compound	case	functional	remark	free-surface segregation energy from a substitutional site in bulk IrAl (negative if bound) (solute on the IrAl fracture surface) [eV]
Cu substituting for Ir at the coincidence interface of IrAl(110) with Ta-terminated WC-type TaN(0001)	one solute atom per 1.14 nm², matched at 9:16 surface cells, rotated by 5.9°, TaN strained by -0.4% and -4.2%	r2SCAN	not checked against measurements; an idealized interface, with no sites tried inside the TaN; the host has moments that may be an artifact; the conductor would break within itself first	-0.51